{"compound": "the gas-phase reaction Mo(PhEt)2 → Mo(cyclo[C(CH2)CHCHCHCHCH])(PhEt) + CH3", "system": "PhEt: ethylbenzene", "method": "ωB97M(2)//PBE0-D3(BJ)", "remark": "not checked against measurements", "ΔH_rxn at 298 K [kJ/mol]": 335.4}
{"compound": "gas-phase reaction Ge(OEt)4 → GeH(OEt)3 + MeCHO", "method": "ωB97M-V//PBE0-D3(BJ)", "remark": "not checked against measurements", "heat of reaction at 298 K (ΔH, negative if exothermic) [kJ/mol]": 108.1, "Gibbs free energy of reaction at 298 K and 1 bar [kJ/mol]": 51, "Gibbs free energy of reaction at 500 K and 1 bar [kJ/mol]": 10, "Gibbs free energy of reaction at 700 K and 1 bar [kJ/mol]": -31}
{"compound": "gas-phase reaction GaMe2(NHtBu) → GaMe2(NH2) + Me2C=CH2", "method": "CCSD(T)//PBE0-D3(BJ)", "remark": "not checked against measurements", "heat of reaction at 298 K (ΔH, negative if exothermic) [kJ/mol]": 61.3}
{"compound": "gas-phase oxidative addition CoCp(CO) + CH4 → CoH(CH3)Cp(CO)", "method": "ωB97M-V//ωB97X-D3(BJ)", "remark": "this method missed its lab check on transition metals' reaction enthalpies; a species has a lower, rearranged form; a species is a high-lying singlet, not what would really form", "heat of reaction ΔH at 298 K [kJ/mol]": 62.0, "free enthalpy of reaction Δ_rG at 100 °C and 1 bar [kJ/mol]": 121.1, "free enthalpy of reaction Δ_rG at 200 °C and 1 bar [kJ/mol]": 136.8, "free enthalpy of reaction Δ_rG at 300 °C and 1 bar [kJ/mol]": 152.3, "free enthalpy of reaction Δ_rG at 400 °C and 1 bar [kJ/mol]": 167.5}